Within RPBE//rev-vdW-DF2, CpH(ads) on Ir(100) (remark: the same calculation in rev-vdW-DF2 missed its lab check on binding energies) is found to have a Gibbs adsorption energy within the harmonic approximation at 200 °C and 10 Pa of -0.18 eV, a Gibbs adsorption energy within the harmonic approximation at 300 °C and 10 Pa of 0.12 eV and a Gibbs adsorption energy within the harmonic approximation at 400 °C and 10 Pa of 0.41 eV. AlH2F adsorbed on Al-terminated D023-ZrAl3(110) was studied in optB88-vdW//rev-vdW-DF2 (remark: the same calculation in rev-vdW-DF2 missed its lab check on binding energies), where its Gibbs adsorption energy within the harmonic approximation at 200 °C and 10 Pa equals -0.72 eV, its Gibbs adsorption energy within the harmonic approximation at 300 °C and 10 Pa equals -0.46 eV and its Gibbs adsorption energy within the harmonic approximation at 400 °C and 10 Pa equals -0.20 eV. Within r²SCAN+rVV10//rev-vdW-DF2, C2H2 adsorbed on Si-terminated ZrSi2(021) (axes c < a < b) (remark: the same calculation in rev-vdW-DF2 missed its lab check on binding energies) is found to have a Gibbs adsorption energy within the harmonic approximation at 200 °C and 10 Pa of -1.47 eV, a Gibbs adsorption energy within the harmonic approximation at 300 °C and 10 Pa of -1.21 eV and a Gibbs adsorption energy within the harmonic approximation at 400 °C and 10 Pa of -0.95 eV. CHCCCH adsorbed on the Al/Ru termination of RuAl(110) was studied in r²SCAN+rVV10//rev-vdW-DF2 (remark: the same calculation in rev-vdW-DF2 missed its lab check on binding energies; the slab's lower magnetic state isn't used), where its Gibbs adsorption energy within the harmonic approximation at 200 °C and 10 Pa equals -3.22 eV, its Gibbs adsorption energy within the harmonic approximation at 300 °C and 10 Pa equals -2.93 eV and its Gibbs adsorption energy within the harmonic approximation at 400 °C and 10 Pa equals -2.64 eV. Within RPBE//rev-vdW-DF2, CH3CHCHC(CH3)O on Al-terminated NiAl(100) (remark: the same calculation in rev-vdW-DF2 missed its lab check on binding energies) is found to have a Gibbs adsorption energy within the harmonic approximation at 200 °C and 10 Pa of -0.63 eV, a Gibbs adsorption energy within the harmonic approximation at 300 °C and 10 Pa of -0.33 eV and a Gibbs adsorption energy within the harmonic approximation at 400 °C and 10 Pa of -0.03 eV. cyclo[CH(SiI3)CHCHCHCH] adsorbed on Si-terminated HfSi(210) (axes b < c < a) was studied in r²SCAN+rVV10//rev-vdW-DF2 (remark: the same calculation in rev-vdW-DF2 missed its lab check on binding energies), where its Gibbs adsorption energy within the harmonic approximation at 200 °C and 10 Pa equals -1.14 eV, its Gibbs adsorption energy within the harmonic approximation at 300 °C and 10 Pa equals -0.83 eV and its Gibbs adsorption energy within the harmonic approximation at 400 °C and 10 Pa equals -0.53 eV. EtCpH on Rh(100) (EtCpH: 1-ethylcyclopentadiene) was studied in r²SCAN+rVV10//rev-vdW-DF2 (remark: the same calculation in rev-vdW-DF2 missed its lab check on binding energies), where its Gibbs adsorption energy within the harmonic approximation at 200 °C and 10 Pa equals -1.72 eV, its Gibbs adsorption energy within the harmonic approximation at 300 °C and 10 Pa equals -1.42 eV and its Gibbs adsorption energy within the harmonic approximation at 400 °C and 10 Pa equals -1.13 eV. SiH3I adsorbed on Sc/Si-terminated ScSi(010) (axes c < a < b) was studied in rev-vdW-DF2 (remark: this method missed its lab check on binding energies; a pose with a barely broken bond is lower; some starts fell apart, so it may be short-lived), where its Gibbs adsorption energy within the harmonic approximation at 200 °C and 10 Pa equals -0.70 eV, its Gibbs adsorption energy within the harmonic approximation at 300 °C and 10 Pa equals -0.46 eV and its Gibbs adsorption energy within the harmonic approximation at 400 °C and 10 Pa equals -0.21 eV.